First-principles data

interstitial O near the interface of Al2O3 on cation-terminated In0.5Ga0.5As(001) (0.7 Å into the In0.5Ga0.5As from interface 2, the lower cation-terminated (001) face of In0.5Ga0.5As against Al2O3, bonded to 1 Al + 1 Ga + 1 In at charge 0, bonded to 1 Al + 1 Ga at charge -2) was studied in HSE06 (remark: one site in one model; one charge is only metastable; the defect moves or rebonds away from this site; this method missed its lab check), where its Et − Ev (0/-1), In0.5Ga0.5As equals 1.26 eV, its E_CBM(In0.5Ga0.5As) − ε(0/-1) equals -0.74 eV, its defect level (0/-1) above EV of a-Al2O3 equals 3.22 eV and its separation between the amorphous Al2O3 conduction-band edge and the 0/-1 trap level, EC − Et equals 2.21 eV.

a near-interface V_In in a pseudomorphic In0.5Ga0.5As/InP(001) heterostructure (6.7 Å into the InP from interface 1, at a site bonded to 4 P) was studied in HSE06 (remark: one site in one model; one charge is only metastable; the defect moves or rebonds away from this site; this method missed its lab check), where its Et − Ev (+3/+1), In0.5Ga0.5As equals -0.14 eV, its E_CBM(In0.5Ga0.5As) − ε(+3/+1) equals 0.65 eV, its Et − Ev (+3/+1), InP equals 0.33 eV, its E_CBM(InP) − ε(+3/+1) equals 1.00 eV, its Et − Ev (+2/+1), In0.5Ga0.5As equals -0.49 eV and its E_CBM(In0.5Ga0.5As) − ε(+2/+1) equals 1.01 eV.